Ru2PtAg [Cm], neutral Ru_Pt center, 36-atom cell; r2SCAN+D3(BJ); density of states N(E) averaged over approximately E_F ± 0.4 eV: 0.843 states/eV per atom
BaPt2Zn4 [P42/mnm]; DFT (LDA); density of states N(E) averaged over approximately E_F ± 0.4 eV: 0.292 states/eV per atom
Ta4MoSSe9 [Cm]; rVV10; density of states N(E) averaged over approximately E_F ± 0.4 eV: 0.569 states/eV per atom
Sr2PdCuAs2 [Amm2]; DFT-PBEsol; density of states N(E) averaged over approximately E_F ± 0.4 eV: 0.317 states/eV per atom
Cu3Au-type MnPt3, Al_Mn center, 1 in 8; DFT-HSE06; density of states N(E) averaged over approximately E_F ± 0.4 eV: 0.508 states/eV per atom; spin polarization near E_F: 8.25 %; total magnetic moment per cell: 35.6 μ_B; largest local magnetic moment (spin contribution): 4.351 μ_B
V2Pd3 [I4/mmm], Co_Pd center (next to 4 Pd and 8 V), 1 in 15; HSEsol; density of states N(E) averaged over approximately E_F ± 0.4 eV: 0.625 states/eV per atom
V12Cr2FeRu [I4/mmm]; SCAN; density of states N(E) averaged over approximately E_F ± 0.4 eV: 1.073 states/eV per atom
cubic perovskite BaFeO3; DFT-PBEsol; density of states N(E) averaged over approximately E_F ± 0.4 eV: 0.252 states/eV per atom; spin polarization near E_F: -23.12 %; largest local magnetic moment (spin contribution): 2.778 μ_B